According to PBEsol, BaSrTi$_2$O$_6$ (BST50) in I4mm, No. 107 (+1.5% shear deformation between [001] and [100]) has an average electron effective mass of 0.75 m₀.

At the PET-MAD-S 1.6 (machine-learned potential) level, Sc$_3$CoC$_4$ in Immm, No. 71 ((001)-plane biaxial strain: +4.5%, cell clamped out of plane) shows a ΔE vs. the undeformed cell of 54.13 meV/atom and an average in-plane stress (tensile positive) of 16.33 GPa.

At the PBEsol level, AuPO$_2$ in R$\bar{3}$m, No. 166 shows an average volume per atom of 12.9 Å³/atom.

According to LDA, Al$_3$As$_2$Sb in P3m1, No. 156 (remark: without LO-TO splitting) has a top zone-centre optical mode of 374 1/cm.